Calculated properties

A neutral Pt vacancy in Sc2Rh4Pt2B (space group I4/mmm) (36-atom cell) was studied in r²SCAN, where its mean outward NN displacement Δr around the defect equals -0.329 Å and its largest displacement of a host atom equals 0.329 Å.
a trigonal MgCd2STe2(11-20) slab (space group No. 156) (4.4 Å film) was studied in HSE, where its EA equals 3.18 eV.
a rhombohedral AgMnSe2(11-20) slab (space group No. 160) (3.7 Å film) was studied in GGA-PBEsol (remark: not the ground state), where its net magnetic moment μ equals 0.98 Bohr magnetons per atom.
monoclinic Ta2VO6 (space group No. 8) was studied in r²SCAN, where its density equals 8.113 g/cm^3, its average nearest-neighbor distance equals 1.952 Å, its cell parameter a equals 9.080 Å, its unit-cell parameter b equals 6.740 Å, its c lattice constant equals 7.421 Å and its β angle of the conventional unit cell equals 113.5 °.
Within r²SCAN, an O_N center (next to 4 Hf and 2 Zr) in tetragonal ordered Hf0.5Zr0.25Ti0.25N (space group No. 123) (1 in 16) is found to have a cell parameter a of 4.487 Å, a c lattice constant of 4.484 Å, a mean dopant-site bond length (CN = 6) of 2.309 Å and a change in cell volume per atom of 0.044 %.
A La_Sr center in rhombohedral SrTi4O8 (space group No. 166) (1 in 4) was studied in GGA-PBEsol, where its substitution energy E_sub equals -0.40 eV.
orthorhombic Sc2Pt4AlGe (space group No. 38) was studied in r²SCAN, where its cell parameter a equals 7.161 Å, its unit-cell parameter b equals 3.556 Å and its c lattice constant equals 10.37 Å.
a rhombohedral Ba2AgSi(11-20) slab (space group No. 160) (9.1 Å film) was studied in r²SCAN, where its γ_surf equals 0.55 J m⁻².
a monoclinic Ba2SiO4(010) slab (space group No. 11) (14.2 Å film) was studied in DFT-LDA (remark: doubtful: it includes the strain energy of another functional's geometry), where its γ_surf equals 0.65 J m⁻².
A Ti_In center in tetragonal In2SSe2 (space group No. 109) (1 in 12) was studied in HSE, where its calculated HOMO-LUMO energy gap ΔEHL equals 1.794 eV, its net spin magnetic moment per cell equals 1 μ_B and its maximum local spin moment equals 0.844 μ_B.
Within r²SCAN, a Vac_Sc^× center (site 2 of 3) in orthorhombic Sc5AsSe4 (space group No. 71) (30-atom cell, from the pure elements) is found to have an energy of formation of 0.37 eV.
monoclinic CaH4O2BrCl (space group No. 8) was studied in GGA-PBEsol, where its optical absorption threshold at 10 per micron equals 5.610 eV, its 589 nm reflectivity equals 6.195 %, its optical constant n at 589 nm equals 1.663, its 589 nm extinction coefficient equals 0.000, its optical constant n at 193 nm equals 2.171 and its 193 nm extinction coefficient equals 0.395.
hexagonal Nb3GaC2 (space group No. 194) was studied in DFT-LDA, where its average DOS within approximately ±0.4 eV of the Fermi level equals 0.318 states/eV per atom.
NiPtAgCuAl4 (space group Pmm2) was studied in GGA-PBEsol, where its average DOS within approximately ±0.4 eV of the Fermi level equals 0.307 states/eV per atom and its mixing energy relative to Pt2AgCuAl4 and Ni2AgCuAl4 in the Pmm2 structure equals 11.79 meV per atom.
Sb substituting for Se in NiCo2Se4 (space group I41/amd) (1 in 16) was studied in HSE, where its average DOS within approximately ±0.4 eV of the Fermi level equals 0.372 states/eV per atom.
An Y_Hf center (6-fold site) in monoclinic Hf3Co4Ge2Si2 (space group No. 12) (1 in 9) was studied in HSE, where its substitution energy E_sub equals 0.02 eV.
Within rVV10, monoclinic Mg2MnI4Br2 (space group No. 12) is found to have an enthalpy of formation of -1.28 eV per atom.
tetragonal Fe5Al4Si (space group No. 123) was studied in r²SCAN (remark: doubtful: it relaxed to a cell whose proportions differ from the given one's by over 8%; without LO-TO splitting), where its ω_max(Γ) equals 401 cm⁻¹.
Within r2SCAN+rVV10, a Vac_Sc^× center (site 1 of 4) in monoclinic Sc4GaAl2N7 (space group No. 8) (28-atom cell) (remark: doubtful: the moment doesn't fit the electron count, so bands are partly filled on this k-mesh) is found to have a calculated largest spacing between adjacent energy levels near the Fermi level of 1.411 eV and a calculated HOMO-LUMO energy gap ΔEHL of 0.000 eV.
Within HISS, a tetragonal Tl2MnCl2Br4(101) slab (space group No. 139) (17.1 Å film) is found to have a calculated E_gap of 1.31 eV.
an orthorhombic Mg6Sn5Bi(001) slab (space group No. 71) (21.7 Å film) was studied in DFT-LDA, where its E_vac − EF equals 4.08 eV.
Within GGA-PBEsol, tetragonal Nb4CrFeB4 (space group No. 83) is found to have a VRH shear modulus G of 184.2 GPa, an E_Hill of 450.1 GPa, a Poisson's ratio (Voigt–Reuss–Hill average) of 0.222, a vL (polycrystal) of 8.137 km/s, an aggregate shear-wave velocity VS of 4.865 km/s and a Debye temperature ΘD from the average sound velocity of 717.4 K.
A Sn_Bi center in triclinic CoBiAsO5 (space group No. 2) (1 in 4) was studied in HISS, where its calculated HOMO-LUMO energy gap ΔEHL equals 2.179 eV, its net spin magnetic moment per cell equals 13 μ_B and its maximum local spin moment equals 2.721 μ_B.
orthorhombic LaNi2SbN (space group No. 63) was studied in r²SCAN, where its K0 equals 127 GPa.